Computed values

Q: What does r²SCAN give for PbPdF4 (I4/mcm, #140)?
A: The average net Bader charge per Pb atom is 1.67 e, the average net Bader charge per Pd atom is 1.15 e and the average net Bader charge per F atom is -0.70 e.

Task: estimate the r²SCAN result for cesium platinide (Cs2Pt) (P63/mmc, #194).
Answer: average net Bader charge per Cs atom 0.68 e and average net Bader charge per Pt atom -1.36 e

Task: estimate the r²SCAN result for RuCu2Zn8 (C2/m, #12).
Answer: average net Bader charge per Ru atom -0.59 e, average net Bader charge per Cu atom -0.19 e and average net Bader charge per Zn atom 0.12 e

Q: What does r2SCAN+rVV10 give for PdSbSe4 (C2/m, #12)?
A: The average net Bader charge per Pd atom is 0.32 e, the average net Bader charge per Sb atom is 1.13 e and the average net Bader charge per Se atom is -0.36 e.

Q: What does r2SCAN+U give for AgZnNiF6 (C2/c)?
A: The average net Bader charge per Ag atom is 1.30 e, the average net Bader charge per Zn atom is 1.52 e, the average net Bader charge per Ni atom is 1.51 e and the average net Bader charge per F atom is -0.72 e.

Task: estimate the r²SCAN result for BaYbAgS3 (C2/m, #12).
Answer: average net Bader charge per Ag atom 0.44 e, average net Bader charge per Ba atom 1.47 e, average net Bader charge per Yb atom 1.83 e and average net Bader charge per S atom -1.25 e

Q: What does r²SCAN give for ordered IrGa0.5Al1.5 (Pmc21, #26)?
A: The average net Bader charge per Ir atom is -3.25 e, the average net Bader charge per Ga atom is 0.41 e and the average net Bader charge per Al atom is 2.03 e.

Task: estimate the r2SCAN+rVV10 result for Tl4SF2 (Cmcm, #63).
Answer: average net Bader charge per Tl atom 0.66 e, average net Bader charge per S atom -1.01 e and average net Bader charge per F atom -0.82 e

Q: What does r2SCAN+rVV10 give for MgCd2I6 (C2/m, #12)?
A: The average net Bader charge per Mg atom is 1.68 e, the average net Bader charge per Cd atom is 0.90 e and the average net Bader charge per I atom is -0.58 e.

Task: estimate the r²SCAN result for La3Ir2Si3 (Cmcm).
Answer: average net Bader charge per La atom 1.43 e, average net Bader charge per Ir atom -1.92 e and average net Bader charge per Si atom -0.15 e

Q: What does r2SCAN+rVV10 give for Rb3Ac2PuS6 (C2/m)?
A: The average net Bader charge per Rb atom is 0.80 e, the average net Bader charge per Ac atom is 2.06 e, the average net Bader charge per Pu atom is 1.85 e and the average net Bader charge per S atom is -1.39 e.

Q: What does r2SCAN+U give for Ca2VO4 (I-42d, #122)?
A: The average net Bader charge per Ca atom is 1.60 e, the average net Bader charge per V atom is 2.06 e and the average net Bader charge per O atom is -1.31 e.

Task: estimate the r²SCAN result for La2MgAl (Imm2, #44).
Answer: average net Bader charge per La atom 0.72 e, average net Bader charge per Mg atom 0.33 e and average net Bader charge per Al atom -1.76 e

Q: What does r²SCAN give for CdVO3F (P21/m, #11)?
A: The average net Bader charge per Cd atom is 1.46 e, the average net Bader charge per V atom is 2.35 e, the average net Bader charge per O atom is -1.01 e and the average net Bader charge per F atom is -0.76 e.

Task: estimate the r²SCAN result for CoSeS (P213).
Answer: average net Bader charge per Co atom 0.65 e, average net Bader charge per Se atom -0.14 e and average net Bader charge per S atom -0.52 e

Q: What does r²SCAN give for YIrP (P213, #198)?
A: The average net Bader charge per Y atom is 1.78 e, the average net Bader charge per Ir atom is -1.14 e and the average net Bader charge per P atom is -0.63 e.

Task: estimate the r²SCAN result for Sc2Al3 (Fdd2, #43).
Answer: average net Bader charge per Sc atom 1.39 e and average net Bader charge per Al atom -0.92 e

Task: estimate the r2SCAN+rVV10 result for K2BiPuS4 (P2/m).
Answer: average net Bader charge per K atom 0.80 e, average net Bader charge per Bi atom 1.38 e, average net Bader charge per Pu atom 1.83 e and average net Bader charge per S atom -1.20 e

Task: estimate the r²SCAN result for Sc3Cu4Si2 (P-62m, #189).
Answer: average net Bader charge per Sc atom 1.56 e, average net Bader charge per Cu atom -0.52 e and average net Bader charge per Si atom -1.29 e

Task: estimate the r²SCAN result for Ba2Sr2Pt3 (C2/m, #12).
Answer: average net Bader charge per Ba atom 1.19 e, average net Bader charge per Sr atom 1.25 e and average net Bader charge per Pt atom -1.63 e

Task: estimate the r²SCAN result for Pd12AlSb3 (P4/mmm, #123).
Answer: average net Bader charge per Pd atom -0.30 e, average net Bader charge per Al atom 1.65 e and average net Bader charge per Sb atom 0.64 e

Q: What does r²SCAN give for Zr2FeRu5B2 (P4/mbm, #127)?
A: The average net Bader charge per Zr atom is 1.70 e, the average net Bader charge per Fe atom is 0.40 e, the average net Bader charge per Ru atom is -0.61 e and the average net Bader charge per B atom is -0.38 e.

Task: estimate the r2SCAN+U result for CaZnCo2F8 (Cmmm, #65).
Answer: average net Bader charge per Ca atom 1.68 e, average net Bader charge per Zn atom 1.53 e, average net Bader charge per Co atom 1.56 e and average net Bader charge per F atom -0.79 e

Task: estimate the r²SCAN result for PdPt5Cu4 (P4/mmm, #123).
Answer: average net Bader charge per Pd atom 0.13 e, average net Bader charge per Pt atom -0.35 e and average net Bader charge per Cu atom 0.41 e